Simulation summary

Crystal	Case	Functional	Remark	Result
SiO2 on Si0.5Ge0.5(001) biaxially strained to the Si lattice constant	mean line of the regular Ge atoms inside the Si0.5Ge0.5 in a stack	r2SCAN ΔSCF on HSE06 geometries	one small model of the interface; the alloy is an ordered stand-in	Ge 2p core-level shift vs. GeH4 gas (solid BE from the Si0.5Ge0.5 VBM, gas BE from the vacuum level) -7.59 eV
ZrO2 (polar orthorhombic, No. 29) doped with Y on 3.12% of cation sites and F on 1.56% of anion sites	stress-free, one quasi-random Zr31YO63F cell, single domain, axis 1 the long one and 3 along the polarization as counted from fluorite	DFT-LDA	not checked against measurements	elastic stiffness coefficient c11 (Voigt notation) 397 GPa; elastic stiffness coefficient c22 (Voigt notation) 389 GPa; elastic stiffness coefficient c33 (Voigt notation) 371 GPa; elastic stiffness coefficient c23 (Voigt notation) 133 GPa; elastic stiffness coefficient c13 (Voigt notation) 128 GPa; elastic stiffness coefficient c12 (Voigt notation) 165 GPa
amorphous InGaZnO_x (In/Ga/Zn molar ratio 3/1/2)	In atom (bonded to 6 O; 3.38 Å from the defect) at interstitial H (charge +1; as a hydroxyl; nearest metals In at 2.6 Å, In at 2.7 Å, In at 2.8 Å, Ga at 2.8 Å and In at 2.9 Å)	r2SCAN meta-GGA	such values missed their lab check, which had only other elements; a learned potential made the glass	¹¹⁵In C_Q -261 MHz; η (EFG) 0.20
clean Si0.5Ge0.5(100)-p(2×2) with buckled dimers	S atom (in SH; bonded to H, and to Si of the surface) of reacted H2S (split into SH (on Si) and H (on Ge)), coverage 0.82 per nm²	HSE06 ΔSCF on r2SCAN+rVV10 geometries	not checked against measurements; one random arrangement of the alloy; other products may be lower	S 2p3/2 XPS peak shift in binding energy, referenced to S with 2 bonded H neighbours in H2S vapour -3.05 eV
substitutional fluorine impurity (F_O) in amorphous In-Ga-Zn-O of composition In:Ga:Zn = 1:3:2	at an O site originally bonded to Ga at 1.82 Å, Ga at 1.88 Å, Zn at 1.94 Å	r2SCAN meta-GGA	a learned potential made the glass; not checked against measurements; one site in one model; in a larger cell the conduction band may take its electrons; the ion has left its site, so it's more like an interstitial near a neutral vacancy	E_CBM - E(+1/-1) -0.42 eV
rutile-type TiO2–SiO2 superlattice with (001) interfaces	2 and 2 cation planes in turn, stress-free, space group P-421m	HSE06 on r2SCAN+rVV10 geometries	not checked against measurements	theoretical electronic band gap 3.35 eV
amorphous InGaZnO_x (In/Ga/Zn molar ratio 2/1/2)	O atom (bonded to 2 In and 1 Ga; 2.68 Å from the defect) at an O vacancy holding one H (charge -1; as H on metal; the missing O was bonded to 3 In and 1 Ga; nearest metals Ga at 1.6 Å, In at 2.2 Å, In at 2.4 Å, In at 2.5 Å and Ga at 3.4 Å)	r2SCAN meta-GGA	not checked against measurements; a learned potential made the glass; the structure isn't a minimum in HSE06; it may ionize in a larger cell; metals trap two of the electrons, and in HSE06 such forms are almost never as stable as charge +1; without the cell's charged background, about 0.2 eV higher per unit of positive charge; with the core hole its sign may differ	initial-state O 1s core-level shift (CLS) from the mean O binding energy in the defect-free film -0.52 eV; O 1s binding energy shift in the initial-state approximation, relative to the same atom without the defect -0.01 eV
RP-type layered perovskite Ba4Sn3O10	stress-free, space group I4/mmm, the ideal Ruddlesden-Popper cell's axes a ≤ b	DFT (PBEsol)	not checked against measurements	average bond angle at the anions bridging octahedra 179.1 °